DFT results

gas-phase reaction Si(NHMe)(OMe)3 → Si(OMe)3 + NHMe by a collision-limit estimate on ωB97M-V//PBE0-D3(BJ) (remark: not checked against measurements) -> log10(k∞,max/s⁻¹) at 200 °C -31.4, log10(k∞,max/s⁻¹) at 300 °C -22.6, log10(k∞,max/s⁻¹) at 400 °C -16.4